DFT results

formula; symmetry; system; lab value; method; remark; result
AgCu2VSe4; P-42m; -; -; BLYP; -; hole mass (harmonic mean over directions) 0.814 m_e
Al5As2Sb3; R-3m; -; -; optB86b-vdW; -; density of states within about 0.2 eV of the Fermi level 0.426 states/eV per atom
TbCo2Si2; I4/mmm; -; -; HSE; -; "density of states within about 0.4 eV of the Fermi level 0.253 states/eV per atom; spin polarisation near the Fermi level 4.02 %; largest spin moment on one atom 6.054 μB"
zincblende aluminum nitride; -; uniaxial strain ∥ [110]: -2%; unstrained AlN (zinc blende, F-43m): band gap 5.34 eV (indirect); HSEsol; -; theoretical band gap 4.34 eV
ZnMoN2; P63/mmc; +1.5% biaxial strain in the (10-10) plane, other dimensions held; -; LAK; -; theoretical band gap 0.41 eV
TiNbGa2As2; P4mm; -; -; HISS; -; volume 16.6 Å³ per atom
Y2In; P6_3/mmc; uniaxial strain ∥ [1-100]: -1.2%; -; HSE; without LO-TO splitting; highest zone-center phonon frequency 172 cm⁻¹
Rb3TlCl4; I4/mmm; under biaxial strain of -1.5% in the (100) plane; -; rev-vdW-DF2; -; theoretical smallest direct gap 3.711 eV
FrTl2NbS4; I-42m; -; -; PET-MAD-S 1.6+D3(BJ) (machine-learned potential); -; lowest optical phonon at the zone centre (negative if imaginary) -25.12 cm⁻¹
MoAl4; I4/m; -; -; GGA-PBEsol; doubtful: the cell is unstable against strain in DFT; "elastic constant C11 124.4 GPa; elastic constant C12 169.6 GPa; elastic constant C13 93.17 GPa; elastic constant C33 201.8 GPa; elastic constant C44 50.10 GPa"
Ga2Al4N3As3; Pmm2; -; -; HSE; doubtful; theoretical band gap 0.33 eV
LuNi2Si2; I4/mmm; uniaxial strain ∥ [100]: -1%; -; PET-OMat-S (machine-learned potential); without LO-TO splitting; highest zone-center phonon frequency 433 cm⁻¹
Hf4CN; Cmmm; -; -; HSE; -; bulk modulus 196 GPa
Hf2WAu; P4/mmm; -; -; HSE12s; -; bulk modulus 159 GPa
In2GaTe3; P-3m1; under biaxial strain of -2% in the (0001) plane; -; GGA-PBEsol; -; "density of states within about 0.2 eV of the Fermi level 0.376 states/eV per atom; Drude plasma energy (mean over directions) 6.312 eV; Drude plasma energy (in the basal plane) 6.309 eV; resistivity times mean free path, ρλ (mean over directions) 12.88 10⁻¹⁶ Ω m²; resistivity times mean free path, ρλ (in the basal plane) 12.98 10⁻¹⁶ Ω m²; resistivity times mean free path, ρλ (along c) 12.69 10⁻¹⁶ Ω m²"
AlB2P3; P3m1; on the lattice of AlB2As3; -; rMS-RPBEl; -; theoretical smallest direct gap 1.700 eV
NbMo2; Cmcm; at 4 GPa; -; HISS+SOC; -; theoretical band gap 0.00 eV
Sb4Se4ICl3; Cm; -; -; MACE-MPA-0+D3(BJ) (machine-learned potential); -; bulk modulus 18 GPa
CsTiO6Cl; P312; -; -; DFT-LDA; without LO-TO splitting; highest zone-center phonon frequency 762 cm⁻¹
ordered Mo0.5W0.5S3; P4cc; -; -; TM; -; mean electron effective mass 0.41 electron masses
MgCdZnSe3; R3m; lattice parameters set to MgCdZnS3 values; -; HISS; -; theoretical smallest direct gap 2.978 eV
RbNaZrF6; P312; -; -; r²SCAN; doubtful; mean electron effective mass 3.44 electron masses
Ti3ZnO; P63/mmc; -; -; HSE; -; volume 13.6 Å³ per atom
Bi2Te3-type indium(III) telluride; -; uniaxial strain ∥ [0001]: -2.4%; unstrained In2Te3 (F-43m): band gap 1.2 eV; HSE06+D3(BJ); -; theoretical band gap 0.00 eV